GGA-PBE gives In2GaAl2P5 (Cm) (under biaxial strain of -1% in the (010) plane) a lattice constant a of 13.17 Å, a lattice constant b of 4.041 Å, a lattice constant c of 9.744 Å, a density of 3.734 g/cm³, a mean distance to the nearest neighbour of 2.406 Å and a shortest distance from P to its first shell of neighbours of 2.363 Å.

LDA predicts that NaPF4 (R-3m) has an elastic constant C13 of 55.41 GPa, an elastic constant C33 of 96.08 GPa, an elastic constant C44 of 36.96 GPa, a Poisson's ratio (Hill average) of 0.412, a longitudinal speed of sound in a polycrystal of 5.517 km/s and a transverse speed of sound in a polycrystal of 2.138 km/s.

SevenNet-0 (machine-learned potential) predicts that Ta5C6 (P6_3/mcm) has a lowest optical phonon at the zone centre (negative if imaginary) of 88.13 cm⁻¹.

GGA-PBE gives Li6PAs (P-6m2) (under biaxial strain of +3% in the (10-10) plane) a hole mass (harmonic mean over directions) of 0.460 m_e, an energy relative to the unstrained cell of 7.625 meV/atom and a mean in-plane stress, positive in tension of 2.492 GPa.

GW (G0W0@PBE) gives wurtzite CdS a calculated smallest direct gap of 1.879 eV. As measured, it has a band gap of 2.4 eV (295 K).

GGA-PBEsol gives InGa2BN4 (Cm) a formation energy of -0.31 eV per atom.

PET-MAD-S 1.6 (machine-learned potential) predicts that Ag2SnSi (Pmn21) has a lowest optical phonon at the zone centre (negative if imaginary) of 45.91 cm⁻¹.

GGA-PBE gives Li2FeCoP2 (P-4m2) (under biaxial strain of +0.5% in the (001) plane) a volume of 13.2 Å³ per atom.

PET-OMat-S (machine-learned potential) predicts that NaGa4 (I4/mmm) (+1% uniaxial strain parallel to [001]) has an energy relative to the unstrained cell of 0.476 meV/atom and a uniaxial stress, positive in tension of 0.755 GPa.

SevenNet-0 (machine-learned potential) predicts that LuScPCl (R3m) has a shear modulus (Hill average) of 23.74 GPa, a Young's modulus (Hill average) of 59.11 GPa, an elastic constant C11 of 87.60 GPa, an elastic constant C12 of 49.79 GPa, an elastic constant C13 of 16.38 GPa and an elastic constant C33 of 44.17 GPa.

SCAN predicts that RuPdSi4 (R-3m) has a calculated band gap of 0.00 eV.

SevenNet-0 (machine-learned potential) gives HfZrNb2O8 (P-4m2) (under biaxial strain of +3% in the (001) plane, other dimensions fixed) an energy relative to the unstrained cell of 27.62 meV/atom and a mean in-plane stress, positive in tension of 12.33 GPa.